Simulation summary

When Pb3S2Se (100) (space group C2/m) (19.3 Å thick film) is calculated with PET-MAD-S 1.6 (machine-learned potential), the specific surface energy is 0.4 J m-2.
When the (010) surface of TaNbAsP (space group Imm2) (5.1 Å film) is calculated with GGA-PBEsol (remark: doubtful: the cell's symmetry or starting geometry may have kept it from a lower structure), the specific surface energy is 2.8 J m-2.
We ran GGA-PBE on TiGeSi (001) (space group C2/c) (8.7 Å thick film) and found that its specific surface energy is 1.7 J m-2.
When ordered Ga0.5Al0.5P (11-20) (space group P3m1) (3.9 Å thick film) is calculated with LAK (remark: doubtful: it includes the strain energy of another functional's geometry), the specific surface energy is 0.7 J m-2.